DFT results

Mn1 P1 Te3, Si replacing P in a sheet, 1/6 substitution | PBEsol | density of states within about 0.4 eV of the Fermi energy 0.457 states/eV per atom | near-E_F spin polarization 42.32 % | net μ_spin per cell 25.22 Bohr magnetons | maximum atom-resolved spin moment 3.854 Bohr magnetons
Cl2 Cs1 Rb1(1 1 0) (space group P4/mmm), film thickness 13.5 Å | PBE+D3(BJ) (remark: doubtful: it includes the strain energy of another functional's geometry) | surface energy γ 0.16 J m-2
C1 Ge1 Si1 (space group C2/m), Ga replacing Si, Ga doping level: 8.33% | GFN1-xTB (tight binding) | density of states within about 0.4 eV of the Fermi energy 0.126 states/eV per atom
Al1 Ga2 N3 (space group P-3m1) | r²SCAN (remark: doubtful: it includes the strain energy of another functional's geometry) | formation energy -0.59 eV per atom
Ga1 In1 P2(11-20) (space group P3m1), film thickness 8.0 Å | HSE06@PBE | E_vac − E_VBM 5.82 eV
As2 Ba1 Ni2(0 0 1) (space group C2/m), film thickness 11.7 Å | PBEsol | density of states within about 0.2 eV of the Fermi energy 0.656 states/eV per atom
B20 MnSi, Zn replacing Si, Zn doping level: 25% | PBEsol | unit cell dimension a 4.526 angstrom | average distance from the dopant site to its 13 nearest neighbors 2.602 angstrom
Al1 As1 Ga2 Sb2(11-20) (space group P3m1), film thickness 8.5 Å | SevenNet-l3i5 (machine-learned potential) | surface energy γ 0.44 J m-2
Cl6 Cs2 Sn1 (space group Fm-3m), neutral Cl vacancy, cell size N_atoms = 36 | LDA | average displacement of first-nearest-neighbor atoms away from the defect site 0.078 angstrom | largest atomic shift in the host crystal 0.123 angstrom
Ge1 Si1 Ti2 (space group P2/m) | PBE | unit cell dimension a 2.875 angstrom | b lattice parameter 3.791 angstrom | unit-cell parameter c 5.759 angstrom
Mo5 Ti2 (space group Fmmm), Ta replacing Mo (next to 6 Mo and 2 Ti), Ta doping level: 20% | PBEsol | unit cell dimension a 3.151 angstrom | b lattice parameter 4.552 angstrom | unit-cell parameter c 30.72 angstrom | average distance from the dopant site to its 8 nearest neighbors 2.782 angstrom | per-atom volume change ΔV/V_0 2.443 %
Ga (space group R-3m), (0001) surface, 18.4 Å film | r²SCAN | mean nearest-neighbor separation 2.584 angstrom | vertical distance between the film's topmost and bottommost nuclei 16.55 angstrom | minimum interatomic distance 2.427 angstrom
L10 CuNi (space group P4/mmm), (110) surface, 8.7 Å film | r²SCAN | electron work function 4.87 eV
Ge1 Si1 (space group Pmna), neutral Ge interstitial, in-plane strain: -3% biaxial, plane: (001), cell size: 32 atoms, μ_Ge at the Ge-rich limit | optB88-vdW (remark: doubtful: it includes the strain energy of another functional's geometry) | formation energy 3.99 eV
C3 Hf2 Ta1(1 0 0) (space group C2/m), film thickness 13.6 Å | PBEsol | mean nearest-neighbor separation 2.201 angstrom | vertical distance between the film's topmost and bottommost nuclei 11.44 angstrom | minimum interatomic distance 2.054 angstrom
scheelite-type HfGeO4, neutral Ge vacancy, cell size N_atoms = 24 | PBEsol (remark: doubtful) | maximum atom-resolved spin moment 0.425 Bohr magnetons
Mo2 S6 W1 (space group Cm), 2D form, N = 2 layers | CHGNet 0.3.0+D3(BJ) (machine-learned potential) | cleaving energy 0.49 J m-2
Ba1 Cu1 O3 Sr1(1 0 0) (space group C2/m), film thickness 13.0 Å | PBE (remark: doubtful) | electron work function 1.98 eV
In1 S4 Sb1 Tl2 (space group I-42m) | AM05 | formation energy -0.16 eV per atom
Hf1 O8 Zr3 (space group P1) | PBEsol | atomic volume 11.2 A^3/atom
Hf1 O4 Sn1 (space group Cmmm), neutral Sn vacancy, 24-atom supercell at -0.75% (001) epitaxial strain ({001} in tetragonal indexing), pure-element chemical potentials | SevenNet-0+D3(BJ) (machine-learned potential) | formation energy 11.14 eV
Hf4CN3 (space group R-3m), B substituting for N (site 1 of 2), 8.33% B | PBEsol (remark: doubtful: the k-mesh, or the interpolation on it, may be too coarse) | density of states within about 0.4 eV of the Fermi energy 0.257 states/eV per atom
rhombohedral LaAlO3 (space group R-3c), (11-20) surface, 5.4 Å film | r2SCAN+D4 | surface energy γ 1.54 J m-2
Ge1 Pd2 Si1(0 0 1) (space group P2_1/m), film thickness 12.6 Å | PBE | density of states within about 0.2 eV of the Fermi energy 0.425 states/eV per atom
YAl3N4 (space group C2/m) | HSE06@PBE | computed lowest direct band-gap energy E_dir 3.488 eV
CuPt-ordered InGaSb2(11-20), film thickness 6.8 Å | PBE | electron affinity χ 4.43 eV
ZrSn2Se3S3, sheet | rSCAN (remark: doubtful) | electron affinity χ 5.74 eV
MoGe2 (space group Pnma), (001) surface, 8.5 Å film | LDA | electron work function 3.99 eV
N1 Zr1 (space group P6_3/mmc), Bi replacing Zr, 1/18 substitution | PBEsol | density of states within about 0.4 eV of the Fermi energy 0.275 states/eV per atom
C2 Ga1 Nb1(11-20) (space group P-3m1), film thickness 3.5 Å | PBEsol | surface energy γ 1.91 J m-2
Al4Sb2AsP (space group P-42m) | PBE (remark: doubtful) | static k value 12.8
Ir1 Ru1 (space group P4/mmm), neutral Ru antisite on the Ir site, cell size N_atoms = 32 | PBE | average displacement of first-nearest-neighbor atoms away from the defect site -0.009 angstrom | largest atomic shift in the host crystal 0.010 angstrom